Calculated properties

monoclinic PtPd6Ba2Sb (C2/m) | r²SCAN | electron occupation of the 5p subshell per barium atom: 6.0 | Ba 5p-band center vs. EF (occupied states): -13.21 eV | electron occupation of the 4d subshell per palladium atom: 9.4 | Pd 4d-band center vs. EF (occupied states): -2.53 eV | electron occupation of the 5d subshell per platinum atom: 9.2 | Pt 5d-band center vs. EF (occupied states): -2.33 eV
CsHgSbCl6 (P312) | r2SCAN+rVV10 | electron occupation of the 5p subshell per antimony atom: 1.9 | electron occupation of the 3p subshell per chlorine atom: 5.5 | occupied Cl 3p band center relative to the valence band maximum: -2.16 eV
monoclinic ordered Zr0.5Ti0.5Au3 (C2/m) | r²SCAN | electron occupation of the 4d subshell per zirconium atom: 3.1 | Zr 4d-band center vs. EF (occupied states): -2.99 eV | electron occupation of the 3d subshell per titanium atom: 2.9 | Ti 3d-band center vs. EF (occupied states): -1.92 eV | electron occupation of the 5d subshell per gold atom: 9.6 | Au 5d-band center vs. EF (occupied states): -4.92 eV
monoclinic ScLa2Na3Te6 (C2/m) | r2SCAN+rVV10 | electron occupation of the 5d subshell per lanthanum atom: 1.8 | electron occupation of the 4f subshell per lanthanum atom: 0.2 | occupied La 4f band center relative to the valence band maximum: -0.91 eV | electron occupation of the 3d subshell per scandium atom: 1.6 | occupied Sc 3d band center relative to the valence band maximum: -1.68 eV | electron occupation of the 5s subshell per tellurium atom: 1.8